Simulation summary

Within DFT (r2SCAN), NbPt5 (Cmmm) is found to have a resistivity times mean free path along worst axis of 15.2 ×10⁻¹⁶ Ω m². Within DFT (r2SCAN), La₂CrAl₃ (R-3m, rhombohedral) is found to have a resistivity times mean free path along worst axis of 37.3 ×10⁻¹⁶ Ω m². CoPt₂Cu (R-3m, rhombohedral) was studied in DFT (r2SCAN), where its resistivity times mean free path along worst axis equals 13.1 ×10⁻¹⁶ Ω m² and its spin polarisation of current equals 21 %. Within DFT (r2SCAN), Y₄Mg₃Al (R-3m, rhombohedral) is found to have a resistivity times mean free path along worst axis of 24.8 ×10⁻¹⁶ Ω m².